Calculated properties

Calculations on hexagonal Y$_{3}$Mg$_{3}$IrCuZn (P$\bar{6}$) with DFT (r2SCAN) yield a mean Bader atomic volume of yttrium of 17.6 Å³, a mean Bader atomic volume of magnesium of 8.7 Å³, a mean Bader atomic volume of iridium of 40.4 Å³, a mean Bader atomic volume of copper of 39.0 Å³ and a mean Bader atomic volume of zinc of 36.2 Å³.
Calculations on monoclinic Ca$_{3}$Au$_{7}$Ga$_{4}$ (C2/m) with DFT (r2SCAN) yield a mean Bader atomic volume of calcium of 13.6 Å³, a mean Bader atomic volume of gold of 24.8 Å³ and a mean Bader atomic volume of gallium of 16.0 Å³.
With DFT (r2SCAN), we obtain for tetragonal Ca$_{2}$LaZn (I4/mmm) a mean Bader atomic volume of calcium of 23.3 Å³, a mean Bader atomic volume of lanthanum of 37.5 Å³ and a mean Bader atomic volume of zinc of 46.5 Å³.
Calculations on orthorhombic Cu$_{7}$Se$_{2}$S$_{2}$ (Cmmm) with DFT (r2SCAN) yield a mean Bader atomic volume of copper of 13.0 Å³, a mean Bader atomic volume of selenium of 23.8 Å³ and a mean Bader atomic volume of sulfur of 18.1 Å³.
With DFT (r2SCAN), we obtain for DyNi4B (P6/mmm) a mean Bader atomic volume of dysprosium of 14.9 Å³, a mean Bader atomic volume of nickel of 12.5 Å³ and a mean Bader atomic volume of boron of 7.7 Å³.
Calculations on orthorhombic Tl$_{2}$PdSe$_{2}$ (Pbam) with r²SCAN+rVV10 yield a mean Bader atomic volume of thallium of 27.5 Å³, a mean Bader atomic volume of palladium of 17.6 Å³ and a mean Bader atomic volume of selenium of 27.1 Å³.
With DFT (r2SCAN), we obtain for monoclinic CuInSn (C2/m) a mean Bader atomic volume of copper of 14.9 Å³, a mean Bader atomic volume of indium of 23.3 Å³ and a mean Bader atomic volume of tin of 25.2 Å³.
With r²SCAN+U+rVV10, we obtain for Cr(NH3)3Br3 (P-1) a mean Bader atomic volume of chromium of 9.2 Å³, a mean Bader atomic volume of nitrogen of 14.7 Å³, a mean Bader atomic volume of hydrogen of 3.6 Å³ and a mean Bader atomic volume of bromine of 36.5 Å³.
Calculations on orthorhombic LaNi$_{5}$Cu$_{7}$ (Imm2) with DFT (r2SCAN) yield a mean Bader atomic volume of lanthanum of 18.9 Å³, a mean Bader atomic volume of nickel of 12.1 Å³ and a mean Bader atomic volume of copper of 12.3 Å³.
Calculations on Ta4NiB (P4/mcc) with DFT (r2SCAN) yield a mean Bader atomic volume of tantalum of 15.3 Å³, a mean Bader atomic volume of nickel of 14.1 Å³ and a mean Bader atomic volume of boron of 11.5 Å³.
With DFT (r2SCAN), we obtain for Pt6GaAl (P4/mmm) a mean Bader atomic volume of platinum of 17.2 Å³, a mean Bader atomic volume of gallium of 10.4 Å³ and a mean Bader atomic volume of aluminum of 5.0 Å³.
With DFT (r2SCAN), we obtain for monoclinic RaSr$_{2}$OsO$_{6}$(O$_{2}$) (P2/m) a mean Bader atomic volume of radium of 25.8 Å³, a mean Bader atomic volume of strontium of 15.7 Å³, a mean Bader atomic volume of osmium of 8.8 Å³ and a mean Bader atomic volume of oxygen of 13.0 Å³.